Calculated properties

Within r2SCAN+rVV10, BaMgZnSn$_2$ (space group P4/nmm, no. 129) (wavelength: 633, thickness: 10) is found to have a yellowness b* of -4, a chroma C* of 5, a share of sunlight that a flat surface absorbs of 47 %, a transmittance of daylight through a film 10 nm thick of 21 %, a width of the hyperbolic range of photon energy of 0.69 eV and a contrast of the reflectance between polarisations at 633 nm of 13 points. KAgSe (space group P4/nmm, no. 129) was studied in r2SCAN+rVV10, where its density-of-states mass of the electrons equals 0.19 mₑ, its electron mass in the lightest direction equals 0.19 mₑ, its electron mass in the heaviest direction equals 0.23 mₑ, its electrons' distance to the next band at their edge equals 2.15 eV, its density-of-states mass of the holes equals 3.25 mₑ and its hole mass in the lightest direction equals 0.60 mₑ.